We ran optB88-vdW on Li₃NbO₄(100) surface (I4/mmm) (thickness t = 6.1 Å) and found that its electron affinity is 4.63 eV. When wolframite-type MgMoO₄(010) surface (thickness t = 11.4 Å) is calculated with r²SCAN, the electron affinity is 4.02 eV. When the (010) surface of Cs2CaCd2S4 (C2/m) (4.2 Å film) is calculated with GGA-PBEsol, the electron affinity is 2.55 eV. We ran LDA on MgPbSnS₃(112̄0) surface (P3m1) (thickness t = 4.0 Å) and found that its electron affinity is 3.22 eV.